Computed values

Within DFT-PBEsol, a neutral B interstitial in CoAl11 (space group P-3m1) (48-atom cell) is found to have an electronic density of states near the Fermi level (within about 0.4 eV) of 0.465 states/eV per atom, a spin polarization near the Fermi level of -8.82 % and a max. atomic spin moment m<sub>s</sub> of 0.583 μB.

Within DFT-PBEsol, a neutral nickel-site vacancy in B3 Ir3 Ni1 (space group R-3, no. 148) (calculated in a cell of 28 atoms) is found to have an electronic density of states near the Fermi level (within about 0.4 eV) of 0.391 states/eV per atom.

Ni substituting for Pt in PtPd6Au (space group P4/mmm) (1 in 4) was studied in DFT-PBEsol, where its electronic density of states near the Fermi level (within about 0.4 eV) equals 1.528 states/eV per atom, its spin polarization near the Fermi level equals -10.47 %, its cell spin magnetic moment equals 4.415 μB and its max. atomic spin moment m<sub>s</sub> equals 0.955 μB.

Within N12, a magnesium substitutional on silicon in Al1 Co2 Si2 (space group P-3m1, no. 164) (dopant: Mg, 25%) is found to have an electronic density of states near the Fermi level (within about 0.4 eV) of 0.631 states/eV per atom.

Within r²SCAN+D3(BJ), a tin substitutional on aluminum in Al1 Rh4 (space group I4/m, no. 87) (dopant: Sn, 25%) is found to have an electronic density of states near the Fermi level (within about 0.4 eV) of 0.911 states/eV per atom.

Within r²SCAN+SOC, a neutral silver-site vacancy (5-fold site) in Ag3 As2 O8 (space group P-1, no. 2) (calculated in a cell of 26 atoms) is found to have an electronic density of states near the Fermi level (within about 0.4 eV) of 0.272 states/eV per atom.

Within DFT-PBEsol, a scandium substitutional on hafnium in Fe4 Hf1 Mg1 (space group F-43m, no. 216) (substitution level 1/4) is found to have an electronic density of states near the Fermi level (within about 0.4 eV) of 0.893 states/eV per atom, a spin polarization near the Fermi level of -0.25 %, a cell spin magnetic moment of 22.31 μB and a max. atomic spin moment m<sub>s</sub> of 1.548 μB.

Within HSE12s, a neutral Ca vacancy in CaPt3P (space group Pm) (30-atom cell) is found to have an electronic density of states near the Fermi level (within about 0.4 eV) of 0.343 states/eV per atom.

Within DFT-PBEsol, a neutral palladium-site vacancy (site 4 of 6) in Ga1 Pd9 Sn2 (space group I4mm, no. 107) (calculated in a cell of 24 atoms) is found to have an electronic density of states near the Fermi level (within about 0.4 eV) of 0.410 states/eV per atom.

A magnesium substitutional on aluminum in D0c Pt<sub>3</sub>Al (dopant: Mg, 12.5%) was studied in DFT-r2SCAN, where its electronic density of states near the Fermi level (within about 0.4 eV) equals 0.530 states/eV per atom.

Ta substituting for Nb (site 1 of 2) in ZrNb2WN4 (space group P3m1) (1 in 8) was studied in vdW-DF3-opt1, where its electronic density of states near the Fermi level (within about 0.4 eV) equals 0.317 states/eV per atom.

Within DFT-PBEsol, La1 Mg9 Y2 (space group C2/m, no. 12) is found to have an electronic density of states near the Fermi level (within about 0.4 eV) of 0.903 states/eV per atom.

Within DFT-PBEsol, P1 Sn3 Te5 Y9 (space group C2, no. 5) (small pair separation) is found to have an electronic density of states near the Fermi level (within about 0.4 eV) of 0.289 states/eV per atom.

Within rev-vdW-DF2, Fe2 Ni7 (space group P-62m, no. 189) is found to have an electronic density of states near the Fermi level (within about 0.4 eV) of 1.099 states/eV per atom, a spin polarization near the Fermi level of -47.01 % and a max. atomic spin moment m<sub>s</sub> of 2.612 μB.

Nb1 Se2 Te2 Zr1 (space group P2/m, no. 10) was studied in HSE06+D3(BJ), where its electronic density of states near the Fermi level (within about 0.4 eV) equals 0.419 states/eV per atom.

A neutral iron-site vacancy in Ba2 Fe1 Nb1 O6 (space group P4/mmm, no. 123) (calculated in a cell of 40 atoms) was studied in r²SCAN+rVV10 (remark: not the ground state), where its electronic density of states near the Fermi level (within about 0.4 eV) equals 0.062 states/eV per atom, its spin polarization near the Fermi level equals 90.59 %, its cell spin magnetic moment equals 12 μB and its max. atomic spin moment m<sub>s</sub> equals 3.572 μB.

Within DFT-HSE06, a thallium substitutional on indium in In1 Mn1 Ti2 (space group P4/mmm, no. 123) (substitution level 1/8) is found to have an electronic density of states near the Fermi level (within about 0.4 eV) of 0.370 states/eV per atom.

Within DFT-r2SCAN, Ge2 Ir2 Sr1 (space group I4/mmm, no. 139) is found to have an electronic density of states near the Fermi level (within about 0.4 eV) of 0.259 states/eV per atom.

Within DFT-HSE06, V substituting for Ti in Ti6Ir7Al16 (space group Fm-3m) (1 in 6) is found to have an electronic density of states near the Fermi level (within about 0.4 eV) of 0.292 states/eV per atom.

Within HSE03, a tellurium substitutional on selenium (next to 2 Hf and 1 V) in a sheet of Hf1 S2 Se2 V1 (substitution level 1/12) is found to have an electronic density of states near the Fermi level (within about 0.4 eV) of 0.171 states/eV per atom, a spin polarization near the Fermi level of 26.34 %, a cell spin magnetic moment of 7.878 μB and a max. atomic spin moment m<sub>s</sub> of 1.692 μB.

Hf1 Te4 Ti1 (space group Imma, no. 74) was studied in WC, where its electronic density of states near the Fermi level (within about 0.4 eV) equals 0.440 states/eV per atom.

A neutral nickel-site vacancy (9-fold site) in Ga2 Ni4 Sr1 Y2 (space group C2/m, no. 12) (calculated in a cell of 27 atoms) was studied in DFT-PBEsol, where its electronic density of states near the Fermi level (within about 0.4 eV) equals 0.677 states/eV per atom.

A bismuth substitutional on niobium in Nb1 Rh1 (space group P4/mmm, no. 123) (substitution level 1/16) was studied in DFT-HSE06, where its electronic density of states near the Fermi level (within about 0.4 eV) equals 0.651 states/eV per atom.

Co substituting for Au in Au (space group Im-3m) (6.25% Co) was studied in SCAN (remark: doubtful: the run may have ended in a false, metastable or unconverged electronic or spin state), where its electronic density of states near the Fermi level (within about 0.4 eV) equals 0.509 states/eV per atom, its spin polarization near the Fermi level equals -44.64 %, its cell spin magnetic moment equals 1.819 μB and its max. atomic spin moment m<sub>s</sub> equals 2.071 μB.

Within DFT-HSE06, a neutral nitrogen-site vacancy in N2 V3 (space group R-3c, no. 167) (calculated in a cell of 40 atoms) is found to have an electronic density of states near the Fermi level (within about 0.4 eV) of 0.424 states/eV per atom.

Within r²SCAN+SOC, a niobium substitutional on titanium in In5 Ti2 (space group P4/mbm, no. 127) (substitution level 1/8) is found to have an electronic density of states near the Fermi level (within about 0.4 eV) of 0.580 states/eV per atom.

Au1 Pd8 Sn6 (space group R-3, no. 148) was studied in DFT-HSE06, where its electronic density of states near the Fermi level (within about 0.4 eV) equals 0.323 states/eV per atom.

Within BEEF-vdW, Ag2 As1 S1 Se3 Zn1 (space group P1, no. 1) is found to have an electronic density of states near the Fermi level (within about 0.4 eV) of 0.314 states/eV per atom.

Within EV93, a neutral selenium-site vacancy (site 3 of 7) in S1 Se7 Ta1 W3 (space group Cm, no. 8) (calculated in a cell of 24 atoms) is found to have an electronic density of states near the Fermi level (within about 0.4 eV) of 0.140 states/eV per atom.

Within r²SCAN+rVV10+SOC, a bismuth substitutional on sulfur (next to 1 Co and 3 Ni) in Co1 Fe1 Ni4 S8 (space group I-4m2, no. 119) (substitution level 1/16) is found to have an electronic density of states near the Fermi level (within about 0.4 eV) of 0.529 states/eV per atom.

Within r²SCAN+rVV10, a cobalt substitutional on iron in C1 Fe1 Y1 (space group P4<sub>2</sub>/mmc, no. 131) (substitution level 1/8) (remark: doubtful) is found to have an electronic density of states near the Fermi level (within about 0.4 eV) of 0.477 states/eV per atom, a spin polarization near the Fermi level of -35.40 %, a cell spin magnetic moment of 11.47 μB and a max. atomic spin moment m<sub>s</sub> of 2.455 μB.

Within DFT-r2SCAN, Mn2FePdNi2 (space group P4mm) is found to have an electronic density of states near the Fermi level (within about 0.4 eV) of 0.499 states/eV per atom, a spin polarization near the Fermi level of -46.05 % and a max. atomic spin moment m<sub>s</sub> of 3.973 μB.